{"compound": "gaseous InCl2(iPr-amd)⁻", "system": "doublet, anion of: dichloro(N,N'-diisopropylacetamidinato)indium", "method": "ωB97X-D3(BJ)", "highest Hirshfeld spin population on one Cl atom": 0.13, "Hirshfeld spin population on the N,N'-diisopropylacetamidinato ligand": 0.15}